When Sc5Zr7Ni8Cu4Sn12 in Pm is calculated with r²SCAN, the average energy of a set of vacancies is 2.33 eV.
We ran r²SCAN on Zr₂Mn₂FeAl in Cmcm and found that its average energy of a set of vacancies is 2.51 eV.